Calculated properties

formula; symmetry; system; theory; magnetic moment [μ_B/atom]
cupric molybdate (CuMoO₄); #63; uniaxially strained by +2.4% along [100], zero transverse strain; HLE16; 0.2